Computed values

CaLaS2 in P4/mmm by DFT-r2SCAN → Drude plasma energy ħΩ_p 4.39 eV, square root of the mean-square Fermi velocity 7.63 ×10⁵ m/s, resistivity–mean free path product (ρλ) 19.7 ×10⁻¹⁶ Ω m², lowest Drude plasma frequency 4.17 eV, maximum plasma energy ħω_p 4.50 eV, ρλ product along the best axis 18.9 ×10⁻¹⁶ Ω m²
Cu3Au4Ga in Cmmm by DFT-r2SCAN → Drude plasma energy ħΩ_p 6.19 eV, square root of the mean-square Fermi velocity 9.01 ×10⁵ m/s, resistivity–mean free path product (ρλ) 12.2 ×10⁻¹⁶ Ω m², lowest Drude plasma frequency 5.42 eV, maximum plasma energy ħω_p 6.79 eV, ρλ product along the best axis 9.44 ×10⁻¹⁶ Ω m²
LaAg2SnGe in I4mm, #107 by DFT-r2SCAN → Drude plasma energy ħΩ_p 4.05 eV, square root of the mean-square Fermi velocity 7.68 ×10⁵ m/s, resistivity–mean free path product (ρλ) 23.9 ×10⁻¹⁶ Ω m², lowest Drude plasma frequency 3.66 eV, maximum plasma energy ħω_p 4.22 eV, ρλ product along the best axis 23.6 ×10⁻¹⁶ Ω m²
La6PdGe2 in P-62m, #189 by DFT-r2SCAN → Drude plasma energy ħΩ_p 1.87 eV, square root of the mean-square Fermi velocity 2.08 ×10⁵ m/s, resistivity–mean free path product (ρλ) 32.1 ×10⁻¹⁶ Ω m², lowest Drude plasma frequency 1.78 eV, maximum plasma energy ħω_p 2.05 eV, ρλ product along the best axis 26.8 ×10⁻¹⁶ Ω m²
Sr2MnPd4As3 in P-4m2, #115 by DFT-r2SCAN → Drude plasma energy ħΩ_p 2.89 eV, square root of the mean-square Fermi velocity 3.63 ×10⁵ m/s, resistivity–mean free path product (ρλ) 23.1 ×10⁻¹⁶ Ω m², lowest Drude plasma frequency 2.37 eV, maximum plasma energy ħω_p 3.11 eV, ρλ product along the best axis 19.6 ×10⁻¹⁶ Ω m²
Er2Mg3Ru in P4/mmm by DFT-r2SCAN → Drude plasma energy ħΩ_p 4.85 eV, square root of the mean-square Fermi velocity 7.19 ×10⁵ m/s, resistivity–mean free path product (ρλ) 16.0 ×10⁻¹⁶ Ω m², lowest Drude plasma frequency 4.80 eV, maximum plasma energy ħω_p 4.96 eV, ρλ product along the best axis 14.3 ×10⁻¹⁶ Ω m²
LaMgAg in P-62m, #189 by DFT-r2SCAN → Drude plasma energy ħΩ_p 3.11 eV, square root of the mean-square Fermi velocity 3.01 ×10⁵ m/s, resistivity–mean free path product (ρλ) 16.9 ×10⁻¹⁶ Ω m², lowest Drude plasma frequency 2.66 eV, maximum plasma energy ħω_p 3.86 eV, ρλ product along the best axis 11.7 ×10⁻¹⁶ Ω m²
SrAu4Ge3 in P4/mmm, #123 by DFT-r2SCAN → Drude plasma energy ħΩ_p 5.29 eV, square root of the mean-square Fermi velocity 8.15 ×10⁵ m/s, resistivity–mean free path product (ρλ) 14.8 ×10⁻¹⁶ Ω m², lowest Drude plasma frequency 4.25 eV, maximum plasma energy ħω_p 5.74 eV, ρλ product along the best axis 12.6 ×10⁻¹⁶ Ω m²
SrScPt2Al in I-4m2, #119 by DFT-r2SCAN → Drude plasma energy ħΩ_p 3.92 eV, square root of the mean-square Fermi velocity 4.65 ×10⁵ m/s, resistivity–mean free path product (ρλ) 16.3 ×10⁻¹⁶ Ω m², lowest Drude plasma frequency 3.84 eV, maximum plasma energy ħω_p 3.95 eV, ρλ product along the best axis 15.4 ×10⁻¹⁶ Ω m²
Y6CuZn5 in Immm by DFT-r2SCAN → Drude plasma energy ħΩ_p 3.54 eV, square root of the mean-square Fermi velocity 3.61 ×10⁵ m/s, resistivity–mean free path product (ρλ) 15.1 ×10⁻¹⁶ Ω m², lowest Drude plasma frequency 3.52 eV, maximum plasma energy ħω_p 3.57 eV, ρλ product along the best axis 14.8 ×10⁻¹⁶ Ω m²
Co6Ga5Al in Cmmm, #65 by DFT-r2SCAN → Drude plasma energy ħΩ_p 4.46 eV, square root of the mean-square Fermi velocity 5.38 ×10⁵ m/s, resistivity–mean free path product (ρλ) 14.1 ×10⁻¹⁶ Ω m², lowest Drude plasma frequency 3.43 eV, maximum plasma energy ħω_p 4.93 eV, ρλ product along the best axis 11.3 ×10⁻¹⁶ Ω m²
La2FeN2 in I4/mmm, #139 by DFT-r2SCAN → Drude plasma energy ħΩ_p 2.95 eV, square root of the mean-square Fermi velocity 5.14 ×10⁵ m/s, resistivity–mean free path product (ρλ) 29.4 ×10⁻¹⁶ Ω m², lowest Drude plasma frequency 2.63 eV, maximum plasma energy ħω_p 3.09 eV, ρλ product along the best axis 25.7 ×10⁻¹⁶ Ω m²
KLiI2Br6 in P1, #1 by r2SCAN+rVV10 → Drude plasma energy ħΩ_p 3.26 eV, square root of the mean-square Fermi velocity 11.7 ×10⁵ m/s, resistivity–mean free path product (ρλ) 53.9 ×10⁻¹⁶ Ω m², lowest Drude plasma frequency 0.03 eV, maximum plasma energy ħω_p 5.65 eV, ρλ product along the best axis 18.0 ×10⁻¹⁶ Ω m²
TaCu4Zn5 in P4/mmm by DFT-r2SCAN → Drude plasma energy ħΩ_p 6.48 eV, square root of the mean-square Fermi velocity 8.99 ×10⁵ m/s, resistivity–mean free path product (ρλ) 11.0 ×10⁻¹⁶ Ω m², lowest Drude plasma frequency 4.71 eV, maximum plasma energy ħω_p 7.21 eV, ρλ product along the best axis 8.96 ×10⁻¹⁶ Ω m²
La2MnRh2 in Immm, #71 by DFT-r2SCAN → Drude plasma energy ħΩ_p 2.90 eV, square root of the mean-square Fermi velocity 3.13 ×10⁵ m/s, resistivity–mean free path product (ρλ) 20.3 ×10⁻¹⁶ Ω m², lowest Drude plasma frequency 2.49 eV, maximum plasma energy ħω_p 3.34 eV, ρλ product along the best axis 15.9 ×10⁻¹⁶ Ω m²
YFeIrGe2 in I-4m2, #119 by DFT-r2SCAN → Drude plasma energy ħΩ_p 2.32 eV, square root of the mean-square Fermi velocity 2.45 ×10⁵ m/s, resistivity–mean free path product (ρλ) 25.8 ×10⁻¹⁶ Ω m², lowest Drude plasma frequency 2.13 eV, maximum plasma energy ħω_p 2.67 eV, ρλ product along the best axis 23.5 ×10⁻¹⁶ Ω m²